First-principles data

## zirconium diselenide (P2_1/c, #14)
r2SCAN results
formation energy from the elements: -1.47 eV atom⁻¹

## GeSiSn (P3m1, #156), neutral Si vacancy defect (v_Si) (next to 4 Sn), 24-atom host supercell, chemical potentials taken from the elemental phases
MACE-MPA-0 (machine-learned potential) results
E_f: 0.89 eV